DFT results

Within r²SCAN+U+rVV10, NbNCl2 (Cmcm) is found to have a formation energy of -1.28 eV/atom.